With DFT (r2SCAN), we obtain for AlSnIrO$_6$ (space group P$\bar{3}$1c) an average QTAIM charge of Al of 2.59 e, an average QTAIM charge of Sn of 2.60 e, an average QTAIM charge of Ir of 2.04 e and an average QTAIM charge of O of -1.21 e.
Calculations on Ti$_2$TaTe$_6$ (space group C2/m) with r²SCAN+rVV10 yield an average QTAIM charge of Ti of 1.46 e, an average QTAIM charge of Ta of 1.37 e and an average QTAIM charge of Te of -0.72 e.
Calculations on Cs(C$_2$HO$_4$)(C$_2$H$_2$O$_4$)·2H$_2$O (space group P$\bar{1}$) with r²SCAN+rVV10 yield an average QTAIM charge of Cs of 0.92 e, an average QTAIM charge of H of 0.65 e, an average QTAIM charge of C of 1.75 e and an average QTAIM charge of O of -1.25 e.
With r²SCAN+rVV10, we obtain for Rb$_4$K$_3$O$_2$I$_3$ (space group Immm) an average QTAIM charge of Rb of 0.78 e, an average QTAIM charge of K of 0.79 e, an average QTAIM charge of O of -1.52 e and an average QTAIM charge of I of -0.82 e.
With DFT (r2SCAN), we obtain for Pt$_3$Cu$_2$Au (space group Fddd) an average QTAIM charge of Pt of -0.23 e, an average QTAIM charge of Cu of 0.42 e and an average QTAIM charge of Au of -0.17 e.
Calculations on Ti2RuPd (space group P4/mmm) with DFT (r2SCAN) yield an average QTAIM charge of Ti of 1.43 e, an average QTAIM charge of Ru of -1.49 e and an average QTAIM charge of Pd of -1.37 e.
With r²SCAN+rVV10, we obtain for BaCmAgPo$_3$ (space group Cmcm) an average QTAIM charge of Ba of 1.38 e, an average Bader charge of Cm of 1.57 e, an average QTAIM charge of Ag of -0.07 e and an average QTAIM charge of Po of -0.96 e.
With r²SCAN+rVV10, we obtain for Sr3Si2As4 (space group C2/c) an average QTAIM charge of Sr of 1.45 e, an average QTAIM charge of Si of 0.92 e and an average QTAIM charge of As of -1.55 e.
Calculations on TlGeICl$_2$ (space group Cm) with r²SCAN+rVV10 yield an average QTAIM charge of Tl of 0.75 e, an average QTAIM charge of Ge of 1.03 e, an average QTAIM charge of I of -0.48 e and an average QTAIM charge of Cl of -0.65 e.
Calculations on Fe$_4$Pd$_5$Pt (space group P4/mmm) with DFT (r2SCAN) yield an average QTAIM charge of Fe of 0.60 e, an average QTAIM charge of Pd of -0.44 e and an average QTAIM charge of Pt of -0.21 e.
With DFT (r2SCAN), we obtain for NaSrAlF$_6$ (space group Pna2$_1$) an average QTAIM charge of Na of 0.91 e, an average QTAIM charge of Sr of 1.76 e, an average QTAIM charge of Al of 2.63 e and an average QTAIM charge of F of -0.88 e.
Calculations on Y$_3$Pd$_3$Ga$_2$ (space group Cmcm) with DFT (r2SCAN) yield an average QTAIM charge of Y of 1.66 e, an average QTAIM charge of Pd of -1.45 e and an average QTAIM charge of Ga of -0.32 e.
With DFT (r2SCAN), we obtain for Pb$_2$(PO$_4$)I (space group P2$_1$/c) an average QTAIM charge of Pb of 1.43 e, an average QTAIM charge of P of 3.85 e, an average QTAIM charge of O of -1.52 e and an average QTAIM charge of I of -0.62 e.
With r²SCAN+rVV10, we obtain for Ba$_2$Pt$_2$Al (space group R$\bar{3}$m) an average QTAIM charge of Ba of 0.84 e, an average QTAIM charge of Pt of -1.77 e and an average QTAIM charge of Al of 1.85 e.
Calculations on La3Ni2Rh2As4 (space group P-3m1) with DFT (r2SCAN) yield an average QTAIM charge of La of 1.55 e, an average QTAIM charge of Ni of -0.40 e, an average QTAIM charge of Rh of -0.31 e and an average QTAIM charge of As of -0.81 e.
Calculations on PtGaF$_6$ (space group P$\bar{1}$) with DFT (r2SCAN) yield an average QTAIM charge of Pt of 1.74 e, an average QTAIM charge of Ga of 2.21 e and an average QTAIM charge of F of -0.66 e.
With DFT (r2SCAN), we obtain for NiAu$_2$ (space group I4/mmm) an average QTAIM charge of Ni of 0.42 e and an average QTAIM charge of Au of -0.21 e.
With DFT (r2SCAN), we obtain for CaMgSi$_2$ (space group Pnma) an average QTAIM charge of Ca of 1.38 e, an average QTAIM charge of Mg of 1.52 e and an average QTAIM charge of Si of -1.45 e.
Calculations on RuRh$_5$B$_4$ (space group C2/m) with DFT (r2SCAN) yield an average QTAIM charge of Ru of 0.16 e, an average QTAIM charge of Rh of -0.14 e and an average QTAIM charge of B of 0.14 e.
Calculations on C10H6CdN10O6 (space group C2/c) with r²SCAN+rVV10 yield an average QTAIM charge of Cd of 1.37 e, an average QTAIM charge of C of 0.70 e, an average QTAIM charge of O of -0.57 e, an average QTAIM charge of N of -0.57 e and an average QTAIM charge of H of 0.12 e.
Calculations on beta-K2SO4-type thallium selenate with DFT (r2SCAN) yield an average QTAIM charge of Tl of 0.84 e, an average QTAIM charge of Se of 2.91 e and an average QTAIM charge of O of -1.15 e.
Calculations on C10H13Cl3N4Ni (space group Cc) with r²SCAN+rVV10 yield an average QTAIM charge of Ni of 1.11 e, an average QTAIM charge of C of 0.31 e, an average QTAIM charge of N of -1.33 e, an average QTAIM charge of H of 0.24 e and an average QTAIM charge of Cl of -0.68 e.
Calculations on Y$_2$AlSi (space group Amm2) with DFT (r2SCAN) yield an average QTAIM charge of Y of 1.50 e, an average QTAIM charge of Al of -0.51 e and an average QTAIM charge of Si of -2.49 e.
With DFT (r2SCAN), we obtain for CaPd$_2$Ga$_3$ (space group P6/mmm) an average QTAIM charge of Ca of 1.41 e, an average QTAIM charge of Pd of -0.77 e and an average QTAIM charge of Ga of 0.04 e.
Calculations on Sr$_6$Ge$_2$NF (space group Fm$\bar{3}$m) with r²SCAN+rVV10 yield an average QTAIM charge of Sr of 1.31 e, an average QTAIM charge of Ge of -2.47 e, an average QTAIM charge of N of -2.00 e and an average QTAIM charge of F of -0.92 e.
With DFT (r2SCAN), we obtain for Y$_2$Rh$_2$Ir$_3$B$_4$ (space group Fmmm) an average QTAIM charge of Y of 1.80 e, an average QTAIM charge of Rh of -0.33 e, an average QTAIM charge of Ir of -1.00 e and an average QTAIM charge of B of 0.01 e.
With DFT (r2SCAN), we obtain for Y$_4$FeZn (space group C2/c) an average QTAIM charge of Y of 1.07 e, an average QTAIM charge of Fe of -2.22 e and an average QTAIM charge of Zn of -2.07 e.
Calculations on LiSrMnCl$_6$ (space group C2) with r²SCAN+U+rVV10 yield an average QTAIM charge of Li of 0.91 e, an average QTAIM charge of Sr of 1.65 e, an average QTAIM charge of Mn of 1.63 e and an average QTAIM charge of Cl of -0.70 e.
Calculations on GdPdZn (space group P$\bar{6}$2m) with DFT (r2SCAN) yield an average QTAIM charge of Gd of 1.51 e, an average QTAIM charge of Pd of -1.32 e and an average QTAIM charge of Zn of -0.18 e.
With r²SCAN+rVV10, we obtain for NaTlCeS$_3$ (space group P2$_1$/m) an average QTAIM charge of Na of 0.87 e, an average QTAIM charge of Tl of 0.57 e, an average QTAIM charge of Ce of 1.95 e and an average QTAIM charge of S of -1.13 e.
With r²SCAN+U, we obtain for NaUTiO$_5$ (space group C2/c) an average QTAIM charge of Na of 0.90 e, an average QTAIM charge of U of 2.91 e, an average QTAIM charge of Ti of 2.29 e and an average QTAIM charge of O of -1.22 e.
Calculations on TiNbMoMn (space group F$\bar{4}$3m) with DFT (r2SCAN) yield an average QTAIM charge of Ti of 1.17 e, an average QTAIM charge of Nb of 0.37 e, an average QTAIM charge of Mo of -1.04 e and an average QTAIM charge of Mn of -0.49 e.